Calculated properties

Au4PbSiP2Sb2 [Amm2, #38] | DFT-LDA (remark: doubtful: it includes the strain energy of another functional's geometry) | energy of mixing from Au2PbPSb and Au2SiPSb in the Amm2 structure 35.05 meV/atom